Computed values

Formula, Symmetry, System, Functional, Remark, Result
CaPb2Te3, No. 164, -, PET-MAD-S 1.6 (machine-learned potential), -, G_VRH 21.96 GPa; modulus of elasticity (Hill average) 55.69 GPa; elastic stiffness constant C11 67.15 GPa; elastic stiffness constant C12 20.91 GPa; elastic stiffness constant C13 31.33 GPa; elastic stiffness constant C33 58.66 GPa
HLiPd(1 1 0), No. 123, 3.9 Å film, r2SCAN, -, valence band maximum below the vacuum level 4.5 eV
AlGaPtSc, -, "(110)-oriented film, about 12 Å thick (on the ordered crystal's own axes), with Ti for the outermost Sc", PBEsol, -, mean distance to the closest neighbouring atom 2.541 Å; height difference Δz between the highest and lowest atoms 9.914 Å; first-neighbor distance from a substitutional site to the film's host atoms 2.486 Å
BaInZn, No. 12, "Zn_{i}^{0} center, 24-atom cell", PBEsol, -, DOS near EF (about ±0.4 eV) 0.581 states/eV per atom
NaBa3Ta2O9, P-3m1, "neutral Ba vacancy (site 2 of 2), 45-atom cell", vdW-DF-cx, -, DOS near EF (about ±0.4 eV) 0.726 states/eV per atom
InSn5(0 1 0), No. 65, 7.2 Å film, HSE06, doubtful: it includes the strain energy of another functional's geometry, surface energy 0.5 J/m2
C3TaTiV, No. 156, "O_{i}^{0} center, 24-atom cell, from the pure elements", PBEsol, -, formation energy 2.7 eV
samarium oxyfluoride(0 0 1), No. 62, 6.8 Å film, PBEsol, -, surface energy 0.7 J/m2